Simulation summary

Within r²SCAN+rVV10, a RuAl(110)/Pca2_1-Hf0.5Zr0.5O2(001)/RuAl(110) heterostructure under short-circuit boundary conditions (8 cation planes thick, ordered alloy, CsCl-type RuAl strained to fit the film, abrupt single-domain model, polarization counted from cubic fluorite, with 1/2 N added for each outermost cation at its top interface, polarized away from the top interface, at the interface that the polarization points toward) (remark: not checked against measurements; the film reconstructed here) is found to have an areal density of contacts from the film's Zr to the electrode's Al of 6.3 per nm², a shortest length of contacts from the film's Zr to the electrode's Al of 2.79 Å, a mean length of contacts from the film's Zr to the electrode's Al of 3.05 Å, an areal density of contacts from the film's Hf to the electrode's Al of 6.3 per nm², a shortest length of contacts from the film's Hf to the electrode's Al of 2.81 Å and a mean length of contacts from the film's Hf to the electrode's Al of 3.18 Å.